compound & symmetry & system & method & remark & result \\
\hline
Co$_{4}$NiAl$_{5}$ & P4/m & under biaxial strain of -1.2% in the (001) plane & PBE & - & magnetic moment 0.11 μB/atom \\
SnSiO$_{4}$ & Cmmm & under biaxial strain of +2.4% in the (001) plane & rigid-ion Morse (force field) & - & volume 10.4 Å³/atom \\
RbLiS & P6$_{3}$/mmc & - & PBE & - & formation energy -1.15 eV/atom \\
Pt$_{2}$NiGe$_{2}$ & Amm2 & - & PBE & - & volume 15.6 Å³/atom \\
WMoNi$_{2}$ & Pmm2 & under biaxial strain of -0.8% in the (100) plane & LAK & doubtful & mean Fermi velocity 3.460 10⁵ m/s \\
TiMoGe2 & P-6m2 & +0.8% biaxial strain in the (0001) plane & optB88-vdW & - & theoretical band gap 0.00 eV \\
Ru$_{3}$Co$_{6}$Cu$_{5}$ & P3m1 & - & PBE & - & density of states within about 0.4 eV of the Fermi level 0.973 states/eV per atom; spin polarisation near the Fermi level -20.86 %; largest spin moment on one atom 1.672 μB \\
Ho$_{3}$ScN$_{4}$ & Pm$\bar{3}$m & - & SevenNet-l3i5 (machine-learned potential) & not the ground state & formation energy -1.77 eV/atom \\
CuBiBr$_{2}$I$_{2}$ & P2/m & 4.5 GPa & LDA+U & doubtful & hole mass (harmonic mean over directions) 0.623 m_e \\
TiNbAl$_{6}$ & C2/m & under biaxial strain of -1% in the (100) plane & MACE-MPA-0 (machine-learned potential) & - & energy relative to the unstrained cell 3.413 meV/atom; mean in-plane stress, positive in tension -3.637 GPa \\
LaYO$_{3}$ (lanthanum yttrium oxide) & P3m1 & under biaxial strain of +1.5% in the (10$\bar{1}$0) plane & HSE06@PBE & - & theoretical smallest direct gap 6.246 eV \\
CdZnSSe & P3m1 & under biaxial strain of +2.4% in the (0001) plane & PBE+D4 & without LO-TO splitting & highest zone-center phonon 304 cm-1 \\